A surface Ir atom (bonded to 9 Ir, and to I of the adsorbate; level with the adsorbate-free surface's top heavy atom; one of 5 alike) beside intact adsorbed TiI4 on clean Ir(111) (coverage 0.98 per nm²) was studied in r2SCAN ΔSCF on r2SCAN+rVV10 geometries (remark: its lab check passed, but had no case like this; partly dissociated, with a bond stretched by over 18%; at best metastable, as a reacted form is lower), where its core-level Ir 4f7/2 binding energy (from the Fermi level, calibrated to one measured line) equals 60.47 eV, its core-level Ir 4f7/2 binding-energy shift (relative to the substrate's own line) equals -0.34 eV, its initial-state part of the Ir 4f7/2 shift (relative to the substrate's own line) equals -0.39 eV and its final-state (screening) part of the Ir 4f7/2 shift (relative to the substrate's own line) equals 0.05 eV.